When Nb2MnPt9 (P4/mmm, No. 123) is calculated with PET-OMat-S (machine-learned potential), the elastic constant C44 is 110.9 GPa, the Poisson's ratio (Hill average) is 0.322, the longitudinal speed of sound in a polycrystal is 4.437 km/s, the transverse speed of sound in a polycrystal is 2.273 km/s and the elastic Debye temperature is 302.1 K.
We ran rev-vdW-DF2 on tritin tetroxide (Sn3O4) (P2_1/c, No. 14) (+1.5% [001] uniaxial strain) and found that its hole mass (harmonic mean over directions) is 2.325 m_e, its energy relative to the unstrained cell is 0.810 meV/atom and its uniaxial stress, positive in tension is 1.146 GPa.
We ran DFT (PBEsol) on CuCo2Sn2 (Pmma, No. 51) ((100)-plane biaxial strain: +1.6%, cell clamped out of plane) and found that its density of states within about 0.2 eV of the Fermi level is 0.685 states/eV per atom, its spin polarisation near the Fermi level is -18.65 %, its largest spin moment on one atom is 0.405 μB, its energy relative to the unstrained cell is 7.675 meV/atom and its mean in-plane stress, positive in tension is 5.338 GPa.
When Lu2NO (R-3m) is calculated with DFT (PBEsol), the density of states within about 0.2 eV of the Fermi level is 0.225 states/eV per atom and the mean Fermi velocity is 8.502 10⁵ m/s.
We ran DFT (r2SCAN) on cubic barium plumbate (Pm-3m, No. 221) and found that its calculated band gap is 0.00 eV.
When VPt7 (Fm-3m, No. 225) (under an applied pressure of 8 GPa) is calculated with DFT (r2SCAN), the calculated band gap is 0.00 eV.
When AgCu2S2O10 (C2/m, No. 12) (under an applied pressure of 5 GPa) is calculated with DFT (r2SCAN) (remark: doubtful: a label or description may not fit the structure that was computed), the volume is 11.0 Å³/atom.
We ran rSCAN on Cs3ReO4 (I-42m, No. 121) and found that its mean electron mass is 0.97 m_e.
We ran DFT (r2SCAN) on rutile stannic oxide and found that its bulk modulus is 208 GPa. In experiments on it, the bulk modulus is 203 GPa (rutile).
We ran hybrid DFT (HSE06) on Mg6CuGa2 (P-62m) and found that its lowest optical phonon at the zone centre (negative if imaginary) is 68.21 cm⁻¹.
When La2CrCu3P4 (P-4m2, No. 115) is calculated with hybrid DFT (HSE06), the net moment is 0.47 μB/atom.
When CsCrS2 (Immm) (no spin) is calculated with TM, the density of states within about 0.4 eV of the Fermi level is 0.856 states/eV per atom.